Calculated properties

* ordered Mo$_{0.5}$W$_{0.5}$O$_2$ [Pc, No. 7]: GGA-PBEsol density of states within about 0.4 eV of the Fermi level 0.223 states/eV per atom
* WN [P63mc], (10-10) surface, 7.5 Å film: GGA-PBEsol (remark: doubtful: the cells may differ in a second way, such as a distortion that only some of them made, so their differences needn't come from the stated change) density of states within about 0.4 eV of the Fermi level 0.582 states/eV per atom
* TaNbC2 [R-3m]: GGA-PBEsol density of states within about 0.4 eV of the Fermi level 0.337 states/eV per atom
* WMoCSi [Pmm2, No. 25], ε$_{biaxial}$ = +0.5%, strain plane (100) in the ordered-cell basis: LDA density of states within about 0.4 eV of the Fermi level 0.495 states/eV per atom
* IrCuAl$_2$ [P4/mmm, No. 123]: GGA-PBE density of states within about 0.4 eV of the Fermi level 0.287 states/eV per atom
* ordered BaCuP$_{0.5}$Sb$_{0.5}$ [P$\bar{6}$m2, No. 187], Te$_\text{Sb}$, substituted fraction x = 1/4: GGA-PBE (remark: doubtful) density of states within about 0.4 eV of the Fermi level 0.290 states/eV per atom
* Co$_2$B [I4/mcm, No. 140], O$_\text{B}$, substituted fraction x = 1/8: r²SCAN density of states within about 0.4 eV of the Fermi level 0.732 states/eV per atom, spin polarisation near the Fermi level -55.77 %, net spin moment of the cell 21.73 μB, largest spin moment on one atom 1.643 μB
* PdNb2S6, sheet: r²SCAN density of states within about 0.4 eV of the Fermi level 0.137 states/eV per atom
* ordered Ge$_{2.5}$Si$_{0.5}$C [P3m1, No. 156]: GGA-PBEsol density of states within about 0.4 eV of the Fermi level 0.138 states/eV per atom
* La2Pt3Pd3 [P-4m2], neutral Pt vacancy (next to 4 La, 4 Pd and 4 Pt), 32-atom cell: LDA (remark: doubtful: the average over energy may be far from the value at the Fermi level itself, and can even change the other way) density of states within about 0.4 eV of the Fermi level 0.357 states/eV per atom
* LaAuAl3 [I4mm], neutral N interstitial, 25-atom cell: GGA-PBEsol density of states within about 0.4 eV of the Fermi level 0.334 states/eV per atom
* L12 Pd$_3$Fe: GGA-PBEsol density of states within about 0.4 eV of the Fermi level 0.994 states/eV per atom, spin polarisation near the Fermi level -43.85 %, largest spin moment on one atom 3.267 μB; vs experimental value: ordered moment 2.73 μB (AuCu3 type, for Fe, literature value, atomic order possibly incomplete)
* HfC [I4/mmm, No. 139], P$_\text{C}$, 12.5% P doping, +1% biaxial strain in the (001) plane: GGA-PBE density of states within about 0.4 eV of the Fermi level 0.165 states/eV per atom
* Rb [Im-3m], neutral H interstitial, 32-atom cell: WC density of states within about 0.4 eV of the Fermi level 0.629 states/eV per atom
* WTi$_3$C$_4$ [R$\bar{3}$m, No. 166]: GGA-PBEsol density of states within about 0.4 eV of the Fermi level 0.279 states/eV per atom
* Ti$_3$IrSi$_4$ [Pm, No. 6], Ga$_\text{Si}$ (site 1 of 4), x_Ga = 12.5%: r²SCAN (remark: doubtful: the average over energy may be far from the value at the Fermi level itself, and can even change the other way) density of states within about 0.4 eV of the Fermi level 0.487 states/eV per atom
* ordered Hf$_{0.5}$Zr$_{0.5}$C [R$\bar{3}$m, No. 166], neutral V$_\text{Hf}$, calculated in a cell of 32 atoms: GGA-PBE density of states within about 0.4 eV of the Fermi level 0.292 states/eV per atom
* cubic Laves phase HfFe$_2$, Zr$_\text{Hf}$, x_Zr = 25%: r²SCAN density of states within about 0.4 eV of the Fermi level 0.488 states/eV per atom, spin polarisation near the Fermi level 0.48 %, net spin moment of the cell 14.26 μB, largest spin moment on one atom 2.400 μB
* NbMo3Se8 [Pmm2], Te substituting for Se (site 3 of 4), 1 in 16: PBE+D3(BJ) (remark: doubtful) density of states within about 0.4 eV of the Fermi level 0.280 states/eV per atom
* NbMo$_2$ [P$\bar{3}$m1, No. 164]: r²SCAN density of states within about 0.4 eV of the Fermi level 0.538 states/eV per atom
* MoAlB MAB phase [Cmcm]: r2SCAN+rVV10 density of states within about 0.4 eV of the Fermi level 0.209 states/eV per atom
* WTiN2 [P-3m1]: AM05 density of states within about 0.4 eV of the Fermi level 0.281 states/eV per atom
* famatinite-type Cu$_3$SbSe$_4$: LAK (remark: doubtful: the average over energy may be far from the value at the Fermi level itself, and can even change the other way) density of states within about 0.4 eV of the Fermi level 0.302 states/eV per atom
* CoPtSi4 [P4/mmm], Zn substituting for Co, 1 in 4: LDA density of states within about 0.4 eV of the Fermi level 0.261 states/eV per atom
* TiTa$_2$NbC$_4$ [R3m, No. 160], Zr$_\text{Ti}$, substituted fraction x = 1/4: GGA-PBE density of states within about 0.4 eV of the Fermi level 0.326 states/eV per atom
* CoAg [P$\bar{6}$m2, No. 187]: optB86b-vdW density of states within about 0.4 eV of the Fermi level 1.108 states/eV per atom, spin polarisation near the Fermi level -73.71 %, largest spin moment on one atom 1.696 μB
* SnSi$_2$Ge$_3$ [P3m1, No. 156], neutral V$_\text{Si}$ (site 2 of 2), calculated in a cell of 24 atoms: GGA-PBE density of states within about 0.4 eV of the Fermi level 0.237 states/eV per atom
* Ti$_3$C$_2$Si [P6$_3$/mmc, No. 194]: r²SCAN density of states within about 0.4 eV of the Fermi level 0.303 states/eV per atom
* Ta$_6$InPb [Pm$\bar{3}$, No. 200], neutral In$_\text{Pb}$, calculated in a cell of 32 atoms: AM05 (remark: doubtful) density of states within about 0.4 eV of the Fermi level 1.139 states/eV per atom
* NbWSe$_4$ [Pmmn, No. 59]: LDA density of states within about 0.4 eV of the Fermi level 0.461 states/eV per atom
* SrAl$_4$ [I4/mmm, No. 139], Cs$_\text{Sr}$, substituted fraction x = 1/5: GGA-PBEsol density of states within about 0.4 eV of the Fermi level 0.276 states/eV per atom
* SnSi3C2Ge2 [Pm], P substituting for C (next to 3 Si and 1 Sn), 12.5% P: LDA density of states within about 0.4 eV of the Fermi level 0.106 states/eV per atom